We ran rev-vdW-DF2 on the formation of 2 SiH2* from SiH2SiH2* on the Si termination of HfSi(210) (cell axes ordered b < c < a) and found that its Si···Si distance in the TS, breaking bond is 3.29 Å, its absolute value of the transition-state imaginary frequency, frozen slab is 129 1/cm, its net charge on the adsorbate at the saddle point (Bader partitioning) is -0.94 e and its ZPE correction to Ea,fwd is -0.03 eV.